Computed values

crystal; system; functional; remark; result
α-cristobalite SiO2(101) surface with 4.9 single silanol groups per nm²; "band of the antisymmetric C-H stretch of CH3 bonded to C (2 modes per cell) at the reacting site before the step O-Ru(EtCp)* + N2H4 → O-Ru(NHNH2)* + EtCpH (earlier: Ru(EtCp)(dmpd) binds at O-H and loses dmpd as Hdmpd; dmpd = 2,4-dimethylpentadienyl), 1.6 nm² cell"; DFT (PBEsol); "not checked against measurements; another conformer than in r2SCAN+rVV10"; out-of-plane IR intensity per cell 9.1 km/mol
interstitial hydrogen close to the interface of a-SiO2 on 1L MoS2; 0.4 Å into the monolayer MoS2 from interface 1, bonded to 1 O at charge +1, bonded to 1 S at charge -1; TASK; "one site in one model; the same calculation in HSE06 missed its lab check"; defect level (0/-1) above the valence band edge of monolayer MoS2 1.61 eV
one F atom on free-standing graphene with a four-atom hole (one C and its three neighbours) whose 6 rim atoms each carry one H; -; r2SCAN+rVV10; "only between two bound sites, not for getting free; leaving the opening costs more"; ZPE correction to Ea for passing through the sheet, from the adsorbed configuration -0.04 eV
amorphous Ga-Zn oxide (Ga:Zn = 1:2); O atom (bonded to 2 Ga and 2 Zn at 1.91 to 2.24 Å), defect-free, quenched sample 7; HSE06 on r2SCAN geometries; "such values missed their lab check; a learned potential made the glass; the sign means little, as η is near 1"; nuclear quadrupole coupling constant C_Q of ¹⁷O -3.86 MHz